We ran PBEsol on HSE06 geometries on an O vacancy with added 2 H (charge +4; 0.3 Å into the amorphous In2O3 from the interface; nearest its centre are O at 1.7 Å, Hf at 1.9 Å and O at 2.0 Å) in a stack of amorphous HfO2 on amorphous In2O3 (remark: atoms' shifts narrowly missed their lab check; one small model of the interface; includes a wider rearrangement of the stack; atoms move off their sites; the passivant doesn't stay bonded at the defect) and found that its defect-induced initial-state In 3d core-level shift for one atom 3.6 Å from the defect center is 0.60 eV, its defect-induced initial-state O 1s core-level shift for one atom 4.1 Å from the defect center is 0.50 eV, its defect-induced initial-state Hf 4f core-level shift for one atom 5.0 Å from the defect center is 0.21 eV, its defect-induced initial-state Hf 4f core-level shift for one atom 5.1 Å from the defect center is 0.20 eV, its defect-induced initial-state In 3d core-level shift for one atom 5.2 Å from the defect center is 0.34 eV and its defect-induced initial-state O 1s core-level shift for one atom 5.6 Å from the defect center is 0.06 eV.
We ran PBEsol on HSE06 geometries on a Ga vacancy with added H (charge 0; 2.8 Å into the amorphous InGaZnO4 from the interface; nearest its centre are H at 0.6 Å, O at 1.4 Å and O at 1.9 Å) in a stack of SiO2 on InGaZnO4 (both amorphous) (remark: atoms' shifts narrowly missed their lab check; one small model of the interface; includes a wider rearrangement of the stack) and found that its defect-induced initial-state In 3d core-level shift for one atom 3.1 Å from the defect center is -0.05 eV, its defect-induced initial-state O 1s core-level shift for one atom 3.2 Å from the defect center is 0.16 eV, its defect-induced initial-state In 3d core-level shift for one atom 3.2 Å from the defect center is -0.14 eV, its defect-induced initial-state Ga 2p core-level shift for one atom 3.2 Å from the defect center is -0.25 eV, its defect-induced initial-state Ga 2p core-level shift for one atom 3.3 Å from the defect center is 0.01 eV and its defect-induced chemical shift of the oxygen 1s binding energy (initial state, one atom, 3rd highest value among 3 environments at 3.5 Å from the defect centre) is -0.29 eV.